Simulation summary

[rev-vdW-DF2] the reaction Rh(hfac)(CO)2* + O* → Rh(CO)2* + CF3C(O)2CHC(CF3)O* on Rh(100), hfac: hexafluoroacetylacetonate (remark: this method missed its lab check; only an estimate, as no saddle converged): ETS − EIS, with the reactants adsorbed separately as the initial state = 1.18 eV
[optB88-vdW//rev-vdW-DF2] ALD surface step Ir(CH2CHCH2)(CO)3* + O* → Ir(CH2CHCH)(CO)3* + OH* on Ir(111) with 7.4 nm⁻² of preadsorbed O, in-plane cell area 1.61 nm² (remark: the same calculation in rev-vdW-DF2 missed its lab check on clean surfaces' barriers; a ligand is bound by another atom than usual; an adsorbed state may be short-lived; the barrier may be far too high, as the path may not begin at the reactant's lowest pose): ETS − EIS, with the reactants adsorbed separately as the initial state = 1.63 eV
[r²SCAN+rVV10//rev-vdW-DF2] the reaction AlH3Br* + ZrBr3* → ZrHBr3* + AlH2Br* on Al-terminated D023-ZrAl3(110) (remark: the same calculation in rev-vdW-DF2 missed its lab check): ETS − EIS, with the reactants adsorbed separately as the initial state = 0.09 eV
[optB88-vdW//rev-vdW-DF2] reaction Ru(dmpd)2* + O* → Ru(dmpd)* + CH3C(CH2)CHC(CH3)CH2O* on Ru(0001), dmpd: 2,4-dimethylpentadienyl (remark: the same calculation in rev-vdW-DF2 missed its lab check; the path may rise further; only an estimate, as no saddle converged): ETS − EIS, with the reactants adsorbed separately as the initial state = 0.26 eV
[r²SCAN+rVV10//rev-vdW-DF2] step Ti(CH3)* + H* → Ti* + CH4* on the Si/Ti-terminated Ti5Si3(0001) surface (remark: the same calculation in rev-vdW-DF2 missed its lab check; run without spin, with rev-vdW-DF2's change with spin added; the program warned about an electronic state; the saddle is only one stage's, and another may be higher; DFT didn't follow the whole path): ETS − EIS, with the reactants adsorbed separately as the initial state = 1.76 eV
[rev-vdW-DF2] reaction TiF4* + Al* → TiF3* + AlF* on Al-terminated γ-TiAl(110) precovered with 17.5 Al per nm², in-plane cell area 1.37 nm² (remark: this method missed its lab check on clean surfaces' barriers; the barrier may be too low, as DFT didn't follow the whole path): ETS − EIS, with the reactants adsorbed separately as the initial state = 0.86 eV
[optB88-vdW//rev-vdW-DF2] surface reaction NH3* + Cl* → NH2* + HCl* on the Al-terminated Ni2Al3(10-11) surface (remark: the same calculation in rev-vdW-DF2 missed its lab check; a lower minimum lies just before the saddle): ETS − EIS, with the reactants adsorbed separately as the initial state = 1.60 eV
[optB88-vdW//rev-vdW-DF2] reaction HfNBr3* + H* → HfNBr2* + HBr* on the Hf/N-terminated HfN(100) surface (remark: the same calculation in rev-vdW-DF2 missed its lab check; freeing the products takes more than this barrier; a much lower path may exist; the path's real top is probably higher; only an estimate, as no saddle converged; a reactant or product has no intact minimum): ETS − EIS, with the reactants adsorbed separately as the initial state = 2.86 eV
[RPBE//rev-vdW-DF2] surface reaction SiBr* + H* → HBr* + Si* on the W(110) surface (remark: only an estimate, as no saddle converged): ETS − EIS, with the reactants adsorbed separately as the initial state = 2.26 eV
[RPBE//rev-vdW-DF2] PtF6* + H* -> PtF5* + HF* on Pt (111) (remark: the path may rise further; only an estimate, as no saddle converged): ETS − EIS, with the reactants adsorbed separately as the initial state = 0.44 eV
[RPBE//rev-vdW-DF2] *MoF6 + *SiI3 → *MoF5 + *SiFI3 on Si-terminated Mo5Si3(110) (remark: the path may rise further; a much lower path may exist; only an estimate, as no saddle converged; further bonds break past the saddle): ETS − EIS, with the reactants adsorbed separately as the initial state = 0.87 eV
[RPBE//rev-vdW-DF2] surface step Ti(CH3)Cl3* + H* → TiCl3* + CH4* on Si-terminated C54-TiSi2(111) with 17.6 H per nm² already adsorbed, in-plane cell area 1.36 nm² (remark: the surface itself rearranges; the layer rearranges into a higher form than its reference, and a lower one may exist; it may split as it lands; the layer has a lower arrangement that the search missed; the barrier may be far too high, as the path may not begin at the reactant's lowest pose; the search may have missed a lower arrangement of the layer; may include a further rebuilding of the surface): ETS − EIS, with the reactants adsorbed separately as the initial state = 0.87 eV